DFT results

zinc-blende CdSe (F-43m, no. 216), (110) surface, 8.8 Å film by GGA-PBE -> average nearest-neighbour interatomic distance 2.631 Å, slab thickness between the outermost nuclei 7.001 Å, minimum nearest-neighbour distance 2.623 Å
ThS (Fm-3m), (110) surface, 8.0 Å film by r²SCAN -> average nearest-neighbour interatomic distance 2.822 Å, slab thickness between the outermost nuclei 6.170 Å, minimum nearest-neighbour distance 2.780 Å
hexagonal WSiC2 (P63mc, no. 186), (11-20) surface, 6.2 Å film by GGA-PBE -> average nearest-neighbour interatomic distance 1.892 Å, slab thickness between the outermost nuclei 4.792 Å, minimum nearest-neighbour distance 1.806 Å
SnSSe (P63mc), sheet, 3 layers by PBE+D3(BJ) -> average nearest-neighbour interatomic distance 2.644 Å, thickness between the outermost atoms 15.02 Å, avg. interlayer spacing 5.972 Å
tetragonal ordered TiGa0.5Al0.5 (P4/mmm, no. 123), (110) surface, 6.0 Å film by GGA-PBE -> average nearest-neighbour interatomic distance 2.775 Å, slab thickness between the outermost nuclei 4.196 Å, minimum nearest-neighbour distance 2.764 Å
3R-MoS2 (R3m, no. 160), sheet, 2 layers by PBE+D3(BJ) -> average nearest-neighbour interatomic distance 2.400 Å, thickness between the outermost atoms 9.156 Å, avg. interlayer spacing 6.024 Å
PaC2 (I4/mmm), (001) surface, 15.2 Å film by r²SCAN -> average nearest-neighbour interatomic distance 1.681 Å, slab thickness between the outermost nuclei 13.47 Å, minimum nearest-neighbour distance 1.353 Å
LaNi2Si2, (100) film, about 8 Å thick (on the ordered crystal's own axes), with Sr for the outermost La by GGA-PBEsol -> average nearest-neighbour interatomic distance 2.405 Å, thickness between the outermost atoms 6.433 Å, shortest interatomic distance between a substituted site and the remainder of the film 3.200 Å
tetragonal Hf5CN4 (I4/m, no. 87), (001) surface, 9.1 Å film by GGA-PBE -> average nearest-neighbour interatomic distance 2.182 Å, slab thickness between the outermost nuclei 7.011 Å, minimum nearest-neighbour distance 2.083 Å
TiO2(B) (C2/m), (100) surface, 11.7 Å film by GGA-PBEsol -> average nearest-neighbour interatomic distance 1.838 Å, slab thickness between the outermost nuclei 10.10 Å, minimum nearest-neighbour distance 1.727 Å
ZrTiSi4 (F222), (110) surface, 4.3 Å film by GGA-PBEsol -> average nearest-neighbour interatomic distance 2.461 Å, slab thickness between the outermost nuclei 2.994 Å, minimum nearest-neighbour distance 2.386 Å
ZrOS (P213), (001) surface, 11.3 Å film by LDA -> average nearest-neighbour interatomic distance 2.166 Å, slab thickness between the outermost nuclei 9.683 Å, minimum nearest-neighbour distance 1.889 Å